{"compound": "ordered Hf0.5Zr0.5O2", "space_group": "Pc", "system": "defect pair of a strontium-on-hafnium substitution and a carbon-on-oxygen substitution (Sr_Hf–C_O), polar orthorhombic phase, Hf and Zr in alternate (001) planes, charge +1, spin 1/2, on the O site with 2 Hf and 2 Zr at a mean 2.19 Å, about C1 symmetry, nucleus: C with 2 O at 1.38 to 1.39 Å, 1 Zr at 2.28 Å and 2 Hf at 2.36 to 2.75 Å, part of the defect and with the most spin", "method": "PBEsol on HSE06 geometries", "remark": "this charge is never the stable one", "¹³C isotropic hyperfine parameter a_iso [MHz]": 52.4, "¹³C anisotropic hyperfine parameter b (A∥ = a + 2b) [MHz]": 55.0, "site spin magnetisation (Voronoi-cell integration) [electrons]": 0.506}
{"compound": "zircon-type HfSiO4", "system": "zirconium-on-silicon substitution (Zr_Si)", "method": "hybrid DFT (HSE06)", "remark": "less sure for a partly filled d or f shell; a charge may not be stable; the carriers may be the host's own; the host's gap may be too narrow", "(2-/4-) CTL above the VBM [eV]": 6.98, "(2-/4-) CTL below the CBM [eV]": 0.27}
{"compound": "atomic H adsorbed on Al-terminated θ-CuAl2(001) precovered with 16.4 H per nm²", "system": "1.83 nm² cell", "method": "r2SCAN+rVV10//rev-vdW-DF2", "remark": "the same calculation in rev-vdW-DF2 missed its lab check on clean surfaces; the surface itself rearranges; may include a further rebuilding of the surface", "formation energy relative to H2(g) [eV]": -0.35}
{"compound": "2H-MoS2 (P63/mmc) substitutionally doped with niobium to 5.8×10²⁰ cm⁻³ (3.12% of the molybdenum sites)", "system": "layered bulk, neutral dopants in a periodic supercell, undoped r2SCAN+rVV10 lattice parameters, without SOC", "method": "r2SCAN on r2SCAN+rVV10 geometries", "remark": "the same calculation in HSE06 missed its lab check", "optical mass m_opt of the pristine host in the rigid-band approximation (RBA) at equivalent hole doping [m0]": 0.845, "unscreened plasma frequency ħω_p (rigid-band model of the undoped host, same hole density) [eV]": 0.970}
{"compound": "amorphous 2:3:1 indium-gallium-zinc oxide", "system": "O atom (neighbours Ga at 1.82 Å (which has 4 O), Ga at 1.86 Å (4 O), Zn at 1.91 Å (3 O); 3.62 Å from the defect) at an O vacancy (charge 0; the missing O was bonded to 2 Ga and 1 Zn; nearest metals Ga at 0.9 Å, Ga at 2.0 Å, Zn at 2.2 Å, Zn at 2.9 Å and Ga at 3.2 Å)", "method": "LAK with a full core hole on r2SCAN geometries", "remark": "such values missed their lab check; a learned potential made the glass; includes a lasting rearrangement of the glass", "O K-edge onset energy relative to that of the same atom in the defect-free cell [eV]": 0.36, "O K-edge absorption centroid shift relative to the same atom without the defect [eV]": -0.13}
{"compound": "SnO2 (rutile, P4₂/mnm, clean (110) surface)", "system": "ligand transfer O* + CF4 → O-CF3* + F*, which hands F to a top Sn atom (originally bonded to 5 O), periodic surface cell, 1.29 nm² in area", "method": "HSE06-D3(BJ)//r2SCAN+rVV10", "remark": "not checked against measurements; sensitive to the slab's thickness", "ΔE‡ relative to the adsorbed state [eV]": 2.09, "ETS relative to the separated reactants [eV]": 1.78, "backward reaction barrier [eV]": 3.68, "maximum energy climb along the reaction path, from any state to a later one [eV]": 2.09}
{"compound": "equilibrium in water between reactants [Cu(NH2OH)2(H2O)]⁺ + NH2OH and products [Cu(NH2OH)3]⁺ + H2O", "system": "ligand, in any protonation state: hydroxylamine", "method": "r2SCAN-D4/SMD//B3LYP-D4 with no outer waters", "remark": "the same calculation in ωB97M-V/SMD missed its lab check; the method's mean absolute error on like measurements is 10.1 log units", "log10 of the complex formation constant at 25 °C": 1.1}
{"compound": "a-SiOCN (11 at.% H, Si40O40N18C10H14 supercell)", "system": "reaction Si-O + CH3OH → Si-OCH3 + H-O of one molecule with one Si-O bond, one scissile bond of 1.63 Å selected for a low-lying transition state, with 4 O around the target Si and 2 Si around the leaving O, whose other bond is at 156° to it", "method": "rev-vdW-DF2 on r2SCAN+rVV10 geometries", "remark": "not checked against measurements; the glass is a bond-switching model", "ΔE(free molecule + empty glass → pre-reaction complex) [eV]": -0.80}
{"compound": "gas-phase reaction of Rh(C2H4)2(acac) with HI to give RhH(C2H4)2(acac)I", "system": "acac: acetylacetonate", "method": "transition-state theory with Eckart tunneling on ωB97M-V//ωB97X-D3(BJ)", "remark": "this method missed its lab check on rates; part of the path wasn't followed, so the barrier may be higher; may be far slower at low pressure", "log₁₀[k∞(100 °C)/(cm³ molec⁻¹ s⁻¹)]": -16.2, "log₁₀[k∞(200 °C)/(cm³ molec⁻¹ s⁻¹)]": -15.7, "log₁₀[k∞(300 °C)/(cm³ molec⁻¹ s⁻¹)]": -15.3, "log₁₀[k∞(400 °C)/(cm³ molec⁻¹ s⁻¹)]": -15.0}
{"compound": "non-crystalline InGaZnO4", "system": "reaction Zn-O + H2S → Zn-SH + H-O of one molecule with one Zn-O bond, at one 1.97 Å bond picked for a low transition state and for a low product, with the attacked Zn bonded to 4 O, and the leaving O to 2 Zn and 2 In at angles of 84°, 113° and 166° to the bond", "method": "r2SCAN+rVV10", "remark": "a learned potential made the glass; other bonds change too; the attacked bond doesn't fully break", "ΔE_ZPE at the TS (vs. free gas + empty glass) [eV]": 0.03, "zero-point vibrational energy correction to the reaction energy (isolated molecule and bare glass as reactants) [eV]": 0.19}
{"compound": "Rh_Si in δ-Ni2Si(100) (Ni termination, depth 3.1 Å)", "system": "axis convention b < a < c", "method": "BEEF-vdW on rescaled rev-vdW-DF2 geometries", "remark": "the same calculation in rev-vdW-DF2 missed its lab check on pure metals; a whole plane shifted sideways, so it may depend on the slab's size", "segregation energy E_seg with respect to the same type of site at a depth of 3.5 Å (negative if this site is favoured) [eV]": -0.13}
{"compound": "CuCl (110) surface", "system": "reaction Cu(py)2* + Cl* → Cu vacancy + CuCl(py)2(g) (py = pyridine) at a top Cu atom (originally bonded to 3 Cl), periodic surface cell, 1.60 nm² in area", "method": "ωB97M-V//r2SCAN+rVV10", "remark": "not checked against measurements; the whole slab distorted, so it may not be the real surface", "etch product desorption energy [eV]": 2.41}